Simulation summary

water-induced Zr–O bond scission in aqueous Zr(OH)3-OZr(OH)3 (a molecular model of ZrO2), hydrolysis route, +1 explicit H2O, neat water
functional: r²SCAN-D4/SMD//B3LYP-D4
remark: this method missed its lab check; the change with temperature is unreliable; the metal has fewer neighbors than in many solids, so may react far more easily than its film; the metal may hold too few waters; ωB97M-V's barriers on metals are below measured ones; forms with a further bridge, which can be much lower, were left out
log10 of the pseudo-first-order Eyring rate constant per bond in s⁻¹ at 80 °C in pure water: 5.5
log10 of the pseudo-first-order Eyring rate constant per bond in s⁻¹ at 160 °C in pure water: 6.9

ordered Hf0.5Zr0.5O2 [No. 7], Al_Zr–W_Hf center, polar orthorhombic phase, Hf and Zr in alternate (001) planes, charge -1, spin 1, about C1 symmetry, nucleus: O with 1 W at 2.05 Å, 1 Al at 2.08 Å, 1 Zr at 2.11 Å and 1 Hf at 2.24 Å, 2.05 Å from the atom with the most spin
functional: r²SCAN on HSE06 geometries
¹⁷O C_Q: -2.48 MHz
spin density integrated over the atom's Voronoi cell: 0.060 electrons

monoclinic zirconium(IV) oxide [No. 14], Y_Zr–H_i center, defect charge +1, electron spin 1/2, point symmetry ~C1
functional: DD-PBE0 on HSE06 geometries
remark: a lower, rearranged state exists
N↑ − N↓ summed over all H atoms: 0.00 electrons
N↑ − N↓ summed over all O atoms: 1.03 electrons
N↑ − N↓ summed over all Y atoms: 0.01 electrons
N↑ − N↓ summed over all Zr atoms: -0.04 electrons

Ti2AlN [P63/mmc], Hf migration by the vacancy mechanism, on Al's site, paired with a vacancy of Al
functional: r2SCAN meta-GGA
remark: not checked against measurements
vacancy–solute binding energy, positive for attraction: 0.03 eV